Relaxed structures from a DFT study of B at the Σ11 (113)[1-10] symmetric tilt grain boundary in bcc W

They can include metastable forms and reference structures, such as a clean host or a free molecule. Learned potentials proposed many of the starting structures, and made any amorphous part.

A slab (BW167), relaxed in r2SCAN with the first 21 atoms held:
168
Lattice="6.7224 7.4319 0 -6.7224 7.4319 0 0 0 39.17" pbc="T T F"
W 1.121 3.664 18.841
W -1.119 11.096 18.841
W 3.362 11.096 18.841
W -3.36 6.414 18.988
W 1.121 6.414 18.988
W 5.603 6.414 18.988
W -1.119 4.424 20.33
W 3.362 4.424 20.33
W -5.601 7.197 20.283
W -1.119 7.197 20.283
W 3.362 7.197 20.283
W 1.121 11.856 20.33
W -1.119 1.74 20.555
W -3.36 9.172 20.555
W 1.121 9.172 20.555
W -3.36 6.46 21.599
W 1.121 6.46 21.599
W 5.603 6.46 21.599
W -3.36 3.738 21.802
W 1.121 3.738 21.802
W -1.119 11.17 21.802
W -3.362 7.711 6.496
W 1.12 7.711 6.496
W 5.601 7.711 6.496
W -1.121 2.936 6.929
W -3.362 10.368 6.929
W 1.12 10.368 6.929
W -1.121 5.651 7.334
W 3.361 5.651 7.334
W 1.12 13.083 7.334
W -5.602 8.389 7.702
W -1.121 8.389 7.702
W 3.361 8.389 7.702
W 1.12 3.679 8.152
W -1.121 11.111 8.152
W 3.361 11.111 8.152
W -3.361 6.398 8.644
W 1.12 6.398 8.644
W 5.602 6.398 8.644
W -1.12 1.702 9.163
W -3.361 9.134 9.163
W 1.121 9.134 9.163
W -1.121 4.402 9.631
W 3.361 4.402 9.631
W 1.12 11.834 9.631
W -5.603 7.091 10.119
W -1.121 7.091 10.119
W 3.361 7.091 10.118
W 1.12 2.355 10.575
W -1.121 9.787 10.575
W 3.361 9.787 10.575
W -3.362 5.04 11.065
W 1.12 5.04 11.065
W -1.121 12.472 11.065
W -3.362 7.741 11.547
W 1.12 7.741 11.547
W 5.601 7.741 11.547
W -1.121 3.017 12.026
W -3.362 10.449 12.026
W 1.12 10.449 12.026
W -1.121 5.715 12.502
W 3.361 5.715 12.502
W 1.12 13.147 12.502
W -5.602 8.424 12.968
W -1.121 8.424 12.968
W 3.361 8.424 12.968
W 1.12 3.689 13.446
W -1.12 11.121 13.446
W 3.361 11.121 13.446
W -3.362 6.391 13.921
W 1.12 6.391 13.921
W 5.601 6.391 13.921
W -1.121 1.676 14.409
W -3.361 9.108 14.409
W 1.12 9.108 14.409
W -1.121 4.355 14.893
W 3.361 4.355 14.893
W 1.12 11.787 14.892
W -5.603 7.057 15.341
W -1.121 7.056 15.342
W 3.361 7.056 15.342
W 1.12 2.345 15.847
W -1.121 9.777 15.847
W 3.361 9.777 15.847
W -3.362 4.992 16.31
W 1.12 4.992 16.31
W -1.121 12.424 16.31
W -3.362 7.754 16.746
W 1.12 7.754 16.746
W 5.601 7.754 16.746
W -1.12 3.001 17.401
W -3.361 10.433 17.401
W 1.121 10.433 17.401
W -1.12 5.676 17.714
W 3.362 5.676 17.714
W 1.121 13.108 17.714
W -5.602 8.495 18.118
W -1.12 8.495 18.118
W 3.361 8.495 18.118
W -5.601 8.552 22.445
W -1.119 8.553 22.443
W 3.362 8.553 22.444
W -1.121 5.755 22.9
W 3.362 5.755 22.9
W 1.12 13.188 22.901
W -1.12 3.084 23.245
W -3.361 10.517 23.245
W 1.121 10.517 23.249
W -3.361 7.843 23.831
W 1.121 7.843 23.83
W 5.603 7.843 23.831
W -3.361 5.088 24.305
W 1.12 5.089 24.302
W -1.12 12.52 24.305
W 1.121 2.43 24.748
W -1.12 9.862 24.747
W 3.362 9.862 24.748
W -5.601 7.142 25.26
W -1.12 7.145 25.258
W 3.362 7.145 25.258
W -1.121 4.437 25.718
W 3.363 4.437 25.718
W 1.121 11.866 25.719
W -1.122 1.756 26.187
W -3.359 9.188 26.187
W 1.121 9.187 26.189
W -3.364 6.476 26.664
W 1.121 6.48 26.656
W 5.605 6.476 26.665
W -3.365 3.772 27.145
W 1.12 3.779 27.14
W -1.116 11.203 27.145
W -5.602 8.494 27.625
W -1.122 8.498 27.628
W 3.363 8.498 27.628
W -1.123 5.801 28.1
W 3.364 5.801 28.1
W 1.12 13.237 28.121
W -1.128 3.116 28.581
W -3.354 10.548 28.581
W 1.12 10.553 28.591
W 1.12 7.858 29.048
W -3.369 7.859 29.057
W 5.61 7.859 29.057
W -3.361 5.161 29.546
W 1.12 5.176 29.527
W -1.122 12.593 29.546
W 1.121 2.477 29.946
W -1.122 9.884 30.004
W 3.364 9.884 30.004
W -1.125 7.158 30.532
W 3.365 7.158 30.531
W -5.602 7.167 30.564
W -1.114 4.429 31
W 3.356 4.429 31
W 1.121 11.863 31.024
W -1.076 1.708 31.466
W -3.404 9.14 31.466
W 1.121 9.162 31.47
W -3.341 6.381 31.81
W 1.12 6.425 31.823
W 5.582 6.381 31.811
B 1.122 1.454 32.071
W 1.12 3.673 32.206
W -1.132 11.101 32.238
W 3.371 11.102 32.239
W -1.129 8.491 32.679
W 3.371 8.49 32.678

A slab (W167), relaxed in r2SCAN with the first 21 atoms held:
167
Lattice="6.7224 7.4319 0 -6.7224 7.4319 0 0 0 39.17" pbc="T T F"
W 1.121 3.664 18.841
W -1.119 11.096 18.841
W 3.362 11.096 18.841
W -3.36 6.414 18.988
W 1.121 6.414 18.988
W 5.603 6.414 18.988
W -1.119 4.424 20.33
W 3.362 4.424 20.33
W -5.601 7.197 20.283
W -1.119 7.197 20.283
W 3.362 7.197 20.283
W 1.121 11.856 20.33
W -1.119 1.74 20.555
W -3.36 9.172 20.555
W 1.121 9.171 20.555
W -3.36 6.46 21.599
W 1.121 6.46 21.599
W 5.603 6.46 21.599
W -3.36 3.738 21.802
W 1.121 3.738 21.802
W -1.119 11.17 21.802
W -3.362 7.711 6.496
W 1.12 7.711 6.496
W 5.601 7.711 6.496
W -1.121 2.936 6.928
W -3.362 10.368 6.928
W 1.12 10.368 6.928
W -1.121 5.652 7.333
W 3.361 5.652 7.333
W 1.12 13.084 7.333
W -5.602 8.39 7.701
W -1.121 8.39 7.701
W 3.361 8.39 7.701
W 1.12 3.68 8.151
W -1.121 11.112 8.152
W 3.361 11.112 8.152
W -3.361 6.399 8.643
W 1.12 6.399 8.643
W 5.602 6.399 8.643
W -1.12 1.702 9.162
W -3.361 9.134 9.162
W 1.121 9.134 9.162
W -1.12 4.402 9.63
W 3.361 4.402 9.63
W 1.12 11.834 9.63
W -5.603 7.091 10.118
W -1.121 7.091 10.118
W 3.361 7.091 10.118
W 1.12 2.356 10.574
W -1.121 9.787 10.574
W 3.361 9.787 10.574
W -3.362 5.04 11.064
W 1.12 5.04 11.064
W -1.121 12.472 11.064
W -3.362 7.742 11.547
W 1.12 7.742 11.547
W 5.601 7.742 11.547
W -1.121 3.017 12.025
W -3.361 10.449 12.025
W 1.12 10.449 12.025
W -1.121 5.715 12.502
W 3.361 5.715 12.502
W 1.12 13.147 12.502
W -5.602 8.424 12.968
W -1.121 8.424 12.968
W 3.361 8.424 12.968
W 1.121 3.69 13.445
W -1.12 11.122 13.445
W 3.361 11.122 13.445
W -3.362 6.391 13.921
W 1.12 6.391 13.921
W 5.602 6.391 13.921
W -1.12 1.676 14.408
W -3.361 9.108 14.408
W 1.12 9.108 14.408
W -1.121 4.355 14.892
W 3.361 4.355 14.892
W 1.12 11.787 14.892
W -5.603 7.057 15.341
W -1.121 7.057 15.341
W 3.361 7.057 15.341
W 1.12 2.345 15.846
W -1.12 9.777 15.846
W 3.361 9.777 15.846
W -3.362 4.992 16.31
W 1.12 4.992 16.31
W -1.121 12.424 16.31
W -3.362 7.754 16.745
W 1.12 7.754 16.745
W 5.601 7.754 16.745
W -1.12 3.001 17.401
W -3.361 10.433 17.401
W 1.121 10.433 17.401
W -1.12 5.676 17.714
W 3.362 5.676 17.714
W 1.121 13.108 17.713
W -5.602 8.495 18.118
W -1.12 8.495 18.118
W 3.361 8.495 18.118
W -5.601 8.552 22.446
W -1.12 8.554 22.442
W 3.363 8.554 22.443
W -1.121 5.755 22.9
W 3.362 5.755 22.899
W 1.12 13.189 22.9
W -1.119 3.084 23.243
W -3.362 10.516 23.243
W 1.122 10.519 23.247
W -3.361 7.843 23.831
W 1.121 7.844 23.828
W 5.604 7.843 23.831
W -3.36 5.089 24.307
W 1.121 5.087 24.305
W -1.12 12.521 24.307
W -1.121 9.863 24.747
W 3.364 9.863 24.747
W 1.121 2.429 24.75
W -5.601 7.143 25.263
W -1.121 7.146 25.254
W 3.363 7.146 25.254
W -1.12 4.438 25.716
W 3.362 4.438 25.716
W 1.121 11.87 25.715
W -1.121 1.758 26.187
W -3.359 9.19 26.187
W 1.121 9.191 26.184
W -3.365 6.479 26.663
W 1.121 6.479 26.65
W 5.607 6.479 26.663
W -3.366 3.775 27.147
W -1.114 11.207 27.147
W 1.121 3.77 27.15
W -5.602 8.509 27.636
W -1.122 8.502 27.621
W 3.363 8.501 27.621
W -1.119 5.802 28.098
W 3.361 5.802 28.098
W 1.121 13.248 28.133
W -1.112 3.118 28.578
W -3.37 10.55 28.578
W 1.121 10.557 28.583
W 1.12 7.863 29.04
W -3.362 7.857 29.053
W 5.604 7.857 29.053
W -3.355 5.163 29.542
W 1.12 5.161 29.51
W -1.127 12.595 29.541
W -1.125 9.888 30.002
W 3.368 9.888 30.003
W 1.122 2.441 30.062
W -1.107 7.147 30.512
W 3.348 7.147 30.511
W -5.602 7.165 30.557
W -1.11 4.436 31.001
W 3.352 4.437 31.001
W 1.121 11.876 31.016
W -1.161 1.693 31.399
W -3.321 9.123 31.4
W 1.121 9.174 31.454
W -3.345 6.418 31.806
W 1.12 6.412 31.827
W 5.588 6.419 31.806
W 1.122 3.821 32.219
W -1.129 11.116 32.232
W 3.369 11.117 32.233
W -1.121 8.489 32.662
W 3.364 8.488 32.661

A slab (W168), relaxed in r2SCAN with the first 21 atoms held:
168
Lattice="6.7224 7.4319 0 -6.7224 7.4319 0 0 0 39.17" pbc="T T F"
W 1.121 3.664 18.841
W -1.119 11.096 18.841
W 3.362 11.096 18.841
W -3.36 6.414 18.988
W 1.121 6.414 18.988
W 5.603 6.414 18.988
W -1.119 4.424 20.33
W 3.362 4.424 20.33
W -5.601 7.197 20.283
W -1.119 7.197 20.283
W 3.362 7.197 20.283
W 1.121 11.856 20.33
W -1.119 1.74 20.555
W -3.36 9.172 20.555
W 1.121 9.172 20.555
W -3.36 6.46 21.599
W 1.121 6.46 21.599
W 5.603 6.46 21.599
W -3.36 3.738 21.802
W 1.121 3.738 21.802
W -1.119 11.17 21.802
W -3.362 7.712 6.496
W 1.12 7.711 6.496
W 5.601 7.712 6.496
W -1.121 2.937 6.929
W -3.362 10.369 6.929
W 1.12 10.369 6.929
W -1.121 5.652 7.334
W 3.361 5.652 7.334
W 1.12 13.084 7.334
W -5.602 8.39 7.702
W -1.121 8.39 7.702
W 3.361 8.39 7.702
W 1.12 3.68 8.152
W -1.121 11.112 8.152
W 3.361 11.112 8.152
W -3.361 6.399 8.644
W 1.12 6.399 8.644
W 5.602 6.399 8.644
W -1.12 1.703 9.163
W -3.361 9.135 9.163
W 1.121 9.135 9.163
W -1.121 4.402 9.631
W 3.361 4.402 9.631
W 1.12 11.834 9.631
W -5.603 7.092 10.118
W -1.121 7.092 10.118
W 3.361 7.092 10.118
W 1.12 2.356 10.575
W -1.121 9.788 10.575
W 3.361 9.788 10.575
W -3.362 5.04 11.065
W 1.12 5.04 11.065
W -1.121 12.472 11.065
W -3.362 7.742 11.547
W 1.12 7.742 11.547
W 5.601 7.742 11.547
W -1.121 3.017 12.026
W -3.362 10.449 12.026
W 1.12 10.449 12.026
W -1.121 5.715 12.502
W 3.361 5.715 12.502
W 1.12 13.147 12.502
W -5.602 8.424 12.968
W -1.121 8.424 12.968
W 3.361 8.424 12.968
W 1.12 3.69 13.446
W -1.12 11.122 13.446
W 3.361 11.122 13.446
W -3.362 6.392 13.921
W 1.12 6.391 13.921
W 5.601 6.392 13.921
W -1.121 1.677 14.409
W -3.361 9.109 14.409
W 1.12 9.109 14.409
W -1.121 4.356 14.892
W 3.361 4.356 14.893
W 1.12 11.787 14.892
W -5.603 7.057 15.341
W -1.121 7.057 15.341
W 3.361 7.057 15.341
W 1.12 2.345 15.847
W -1.121 9.777 15.847
W 3.361 9.777 15.847
W -3.362 4.992 16.31
W 1.12 4.992 16.31
W -1.121 12.424 16.31
W -3.362 7.755 16.746
W 1.12 7.755 16.746
W 5.601 7.755 16.746
W -1.12 3.001 17.401
W -3.361 10.433 17.401
W 1.121 10.433 17.401
W -1.12 5.676 17.714
W 3.362 5.677 17.714
W 1.121 13.108 17.714
W -5.602 8.495 18.118
W -1.121 8.495 18.118
W 3.361 8.495 18.118
W -5.601 8.552 22.444
W -1.12 8.552 22.444
W 3.362 8.552 22.444
W -1.12 5.755 22.9
W 3.361 5.755 22.9
W 1.121 13.187 22.9
W -1.12 3.084 23.246
W -3.361 10.516 23.246
W 1.121 10.516 23.246
W -3.361 7.843 23.831
W 1.121 7.843 23.831
W 5.602 7.843 23.831
W -3.361 5.089 24.305
W 1.12 5.089 24.305
W -1.121 12.521 24.305
W 1.121 2.431 24.748
W -1.119 9.863 24.748
W 3.362 9.863 24.748
W -5.602 7.145 25.258
W -1.12 7.145 25.258
W 3.361 7.145 25.258
W -1.12 4.437 25.719
W 3.361 4.437 25.719
W 1.121 11.869 25.719
W -1.12 1.759 26.189
W -3.361 9.191 26.189
W 1.121 9.191 26.189
W -3.361 6.479 26.658
W 1.121 6.479 26.658
W 5.602 6.479 26.658
W -3.361 3.775 27.145
W 1.12 3.775 27.145
W -1.12 11.207 27.145
W -5.602 8.502 27.626
W -1.12 8.502 27.627
W 3.361 8.502 27.627
W -1.12 5.801 28.105
W 3.361 5.801 28.105
W 1.12 13.233 28.106
W -1.12 3.119 28.589
W -3.361 10.551 28.589
W 1.12 10.551 28.589
W -3.361 7.858 29.047
W 1.12 7.858 29.047
W 5.602 7.858 29.047
W -3.361 5.166 29.536
W 1.12 5.166 29.536
W -1.121 12.598 29.535
W 1.121 2.466 30.005
W -1.12 9.898 30.005
W 3.362 9.898 30.005
W -5.603 7.162 30.524
W -1.121 7.161 30.525
W 3.361 7.161 30.524
W -1.12 4.444 31.016
W 3.361 4.444 31.016
W 1.121 11.876 31.016
W -1.12 1.723 31.465
W -3.361 9.154 31.465
W 1.121 9.155 31.465
W -3.361 6.415 31.831
W 1.121 6.415 31.831
W 5.602 6.415 31.831
W 1.12 3.701 32.238
W -1.121 11.134 32.238
W 3.361 11.134 32.238
W -5.602 8.481 32.673
W -1.12 8.48 32.672
W 3.361 8.48 32.672
